Simulation summary

bixbyite In2O3 (Ia-3), Ti on In's site next to a vacancy of In, on the In site with 6 O neighbours at a mean 2.18 Å and the In site with 6 O neighbours at a mean 2.19 Å, net spin 2 μB at charge +2 and 1 μB at charge +1 | r2SCAN + one-dimensional multiphonon theory with HSE06 coupling (remark: the same atoms are lower as another defect; one charge would lose its carrier to a band; the host also self-traps holes; from an extrapolated curve; the repulsion is overstated; such values missed their lab check badly, and real capture can be far faster) | direct non-radiative multiphonon capture cross-section for holes at room temperature, defect initially in charge state +1 2.9e-23 cm²
InGaZnO4 (P2/m), W on In's site next to interstitial O, with its cations ordered, on the In site with 6 O neighbours at a mean 2.19 Å, net spin 0 μB at charge +3 and 1 μB at charge +2, in a metastable form at charge +2 | r2SCAN + one-dimensional multiphonon theory with HSE06 coupling (remark: one charge is never the lowest (negative U); such values missed their lab check badly, and real capture can be far faster) | σ$_n$ (direct multiphonon, 300 K, q = +3) 1.6e-14 cm²